Calculated properties

| Compound | Case | Theory | Remark | Largest displacement of Ga from its ideal site [Å] | Largest displacement of O from its ideal site [Å] |
|---|---|---|---|---|---|
| anatase cell of 24 TiO₂ units in which gallium replaces 2 of the titanium atoms and 1 oxygen atom is missing | lowest-energy ordering sampled, stress-free Pm structure | r²SCAN+rVV10 | not checked against measurements | 0.26 | 1.52 |